Crystal & Space group & System & Theory & Remark & γ_surf [J/m^2] \\
\hline
SrAl & P63/mmc, hexagonal & (10-10) face, 7.7 Å slab & GGA-PBEsol & - & 0.84 \\
Au3Ag2In2 & P-1, triclinic & (001) face, 19.8 Å slab & r²SCAN & - & 0.79 \\
CaLa2Zn & P4mm, tetragonal & (110) face, 10.3 Å slab & GGA-PBEsol & - & 0.76 \\
V5Mo4 & I4/mmm, tetragonal & (110) face, 12.9 Å slab & HSE & doubtful: it includes the strain energy of another functional's geometry & 2.97 \\
FrCdI3 & C2/m, monoclinic & (001) face, 18.2 Å slab & HSE & - & 0.04 \\
Ba3CrN3 & P63/m, hexagonal & (0001) face, 8.1 Å slab & GGA-PBEsol & - & 0.61 \\
Mg2ScZn & P4mm, tetragonal & (110) face, 8.9 Å slab & HSEsol & doubtful: it includes the strain energy of another functional's geometry & 1.03 \\
zinc-blende AlAs & F-43m, cubic & (110) face, 12.1 Å slab & SCAN & doubtful: it includes the strain energy of another functional's geometry & 0.88 \\
SrSiAs2 & I-42d, tetragonal & (110) face, 5.0 Å slab & PET-OMAD-S (machine-learned potential) & - & 0.54 \\
Rb4PtAs2 & R-3m, rhombohedral & (11-20) face, 8.7 Å slab & AM05 & doubtful: it includes the strain energy of another functional's geometry & 0.30 \\
ThNiSi & I41md, tetragonal & (110) face, 5.7 Å slab & r²SCAN+rVV10 & - & 1.82 \\
Li2PbF6 & P-31m, trigonal & (11-20) face, 10.1 Å slab & DFT-LDA & doubtful: it includes the strain energy of another functional's geometry & 1.17 \\
ScPdP & Pnma & (001) surface, 7.4 Å film & DFT-LDA & doubtful: it includes the strain energy of another functional's geometry & 2.21 \\
Fe2NiB & Pnma, orthorhombic & (010) face, 9.8 Å slab & GGA-PBEsol & - & 3.11 \\
Pb2CdS3 & Cmcm & (001) surface, 11.7 Å film & PET-OMAD-S (machine-learned potential) & - & 0.18 \\
Mg6Ga2N & Fm-3m, cubic & (111) face, 5.0 Å slab & MS-PBEl & doubtful: it includes the strain energy of another functional's geometry & 0.71 \\
Ti4ZnGeC2 & P-6m2, hexagonal & (11-20) face, 6.1 Å slab & HSE & doubtful: it includes the strain energy of another functional's geometry & 2.45 \\
LiYCu2P2 & P-3m1, trigonal & (10-10) face, 13.6 Å slab & optB88-vdW & doubtful: it includes the strain energy of another functional's geometry & 1.74 \\
hexagonal Laves phase HfFe2 & - & (10-10) face, 8.4 Å slab & r²SCAN+rVV10 & doubtful: it includes the strain energy of another functional's geometry & 2.81 \\
Zr2Pt3Si4 & Cmce & (110) surface, 10.1 Å film & HSE & doubtful: it includes the strain energy of another functional's geometry & 1.54 \\
YCo2Si2 & I4/mmm, tetragonal & (100) face, 5.7 Å slab & GGA-PBEsol & - & 2.41 \\
Y2ZrSb3 & I4/mmm, tetragonal & (100) face, 8.5 Å slab & r²SCAN & - & 1.05 \\
LiCdBO3 & P-1, triclinic & (110) face, 4.4 Å slab & HSE & - & 0.77 \\
RuIr & P-6m2 & (11-20) surface, 6.8 Å film & rev-vdW-DF2 & doubtful: it includes the strain energy of another functional's geometry & 3.68 \\